Formula  System  Method  Remark  Result
a-SiO2 with a surface OH coverage of 4.1 per nm²  triisobutylaluminium adsorbed on a full inhibitor layer of (dimethylamino)trimethylsilane (bound by SiMe3(NMe2) + H* → SiC3H9* + C2H7N; 2.8 per nm²), less one molecule per cell,, 1.45 nm² cell, gas at 10 Pa  transition-state theory on rev-vdW-DF2//r²SCAN+rVV10  not checked against measurements; one patch of a glass that a learned potential made; the slab has a lower form; with estimated vibrations  log10 of the equilibrium fractional coverage by the intact molecule, ignoring reactions (250 °C) -8.5
monoclinic HfO2(001) after amination to coverages of 3.8 nm⁻² bridging NH2 and 3.8 nm⁻² bridging OH  MoCl5 adsorbed, 1.06 nm² cell, gas at 10 Pa  transition-state theory on optB88-vdW//r²SCAN+rVV10  not checked against measurements; the adsorbed molecule has a nearly broken bond; the slab has a lower form  log10 of the equilibrium fractional coverage by the intact molecule, ignoring reactions (250 °C) 0.0
bare TiN(100) slab  MoO2Cl2 adsorbed on a full inhibitor layer of isopropanol (bound by iPrOH → C3H7O* + ½ H2; 5.0 per nm²), 1.78 nm² cell, gas at 10 Pa  transition-state theory on optB88-vdW//r²SCAN+rVV10  not checked against measurements; its electronic state is in doubt; the adsorbed precursor is ionized, so this holds only at about one per cell; with estimated vibrations  log10 of the equilibrium fractional coverage by the intact molecule, ignoring reactions (400 °C) -5.8
Cu (111), bare  (1-ethyl-1,4-cyclohexadiene)(ethylbenzene)ruthenium adsorbed on a full inhibitor layer of acetic acid (bound by AcOH → C2H3O2* + ½ H2; 6.7 per nm²), 1.48 nm² cell, gas at 10 Pa  transition-state theory on optB88-vdW//r²SCAN+rVV10  not checked against measurements; with estimated vibrations  log10 of the equilibrium fractional coverage by the intact molecule, ignoring reactions (250 °C) -8.6
bare Mo(110)  MoF6 adsorbed on a full inhibitor layer of 3-hexyne (bound by hexyne → C6H9* + ½ H2; 3.3 per nm²), 1.54 nm² cell, gas at 10 Pa  transition-state theory on optB88-vdW//r²SCAN+rVV10  not checked against measurements; it binds more strongly between the inhibitors; the adsorbed precursor is ionized, so this holds only at about one per cell; with estimated vibrations  log10 of the equilibrium fractional coverage by the intact molecule, ignoring reactions (400 °C) -1.6
bare W(110)  HfCl4 adsorbed on a full inhibitor layer of benzenethiol (bound by PhSH → C6H5S* + ½ H2; 2.0 per nm²), less one molecule per cell,, 1.48 nm² cell, gas at 10 Pa  transition-state theory on rev-vdW-DF2//r²SCAN+rVV10  not checked against measurements; with estimated vibrations  log10 of the equilibrium fractional coverage by the intact molecule, ignoring reactions (250 °C) 0.0
bare Ru(0001)  RuO4 adsorbed on a full inhibitor layer of (dimethylamino)dimethyl(octyl)silane (bound by SiMe2(nOct)(NMe2) → SiC12H28N* + ½ H2; 1.9 per nm²), less one molecule per cell,, 1.57 nm² cell, gas at 10 Pa  transition-state theory on optB88-vdW//r²SCAN+rVV10  not checked against measurements; the reference layer relaxed to a lower form; with estimated vibrations  log10 of the equilibrium fractional coverage by the intact molecule, ignoring reactions (250 °C) 0.0
amorphous Si3N4 with 4.3 NH2 and 4.3 NH per 100 Å² of surface  bis(ethylcyclopentadienyl)ruthenium adsorbed on a full inhibitor layer of 1,2-ethanedithiol (bound by ethanedithiol + NH2* → C2H5S2* + NH3; 3.4 per nm²), 1.16 nm² cell, gas at 10 Pa  transition-state theory on rev-vdW-DF2//r²SCAN+rVV10  not checked against measurements; crowded by its periodic images; one patch of a glass that a learned potential made; the reference layer relaxed to a lower form; the slab has a lower form; with estimated vibrations  log10 of the equilibrium fractional coverage by the intact molecule, ignoring reactions (250 °C) -8.4